We ran r2SCAN on Y2Pd9Sb3 (No. 15) and found that its cell volume per atom is 18.2 Å³ per atom.